r2SCAN gives tetragonal LaNiAuGa2 (P4/nmm) a Re(ε) at 633 nm of -7.2 and an imaginary dielectric function ε2(633 nm) of 17.
r²SCAN+rVV10 gives tetragonal CsRbGeI4 (I4mm) a distance to the convex hull of 26 meV/atom, a cohesive energy per atom of 2.77 eV atom⁻¹, a crystal density of 4.22 g/cm^3 and a formation energy per atom including spin-orbit coupling of -1.116 eV atom⁻¹.
r2SCAN gives orthorhombic CaMg7Al5 (Imm2) a shear elastic modulus of 30.0 GPa, a modulus of elasticity of 75.4 GPa, a Poisson's ratio σ of 0.26, a crystal density of 2.11 g/cm^3, an incompressibility K of 51.5 GPa and an elastic anisotropy index Aᵁ of 0.09.
r²SCAN+rVV10 gives Na7In3Se8 (P-1) a me* at 13° from [01−1] of 0.21 mₑ, a me* at 27° from [1−1−1] of 0.22 mₑ and a me* at 21° from [111] of 0.25 mₑ.